{"compound": "ScPtZn", "space_group": "Pnma", "method": "r2SCAN", "mass per unit volume [g/cm³]": 9.82, "E_hull (compound itself excluded from the hull) [meV/atom]": 26, "cohesive energy per atom [eV atom⁻¹]": 4.70, "electronic DOS g(E_F) [per eV per atom]": 0.48}
{"compound": "Hg2CrO5", "space_group": "P21/c", "method": "r2SCAN+U", "mass per unit volume [g/cm³]": 7.18, "E_hull (compound itself excluded from the hull) [meV/atom]": 17}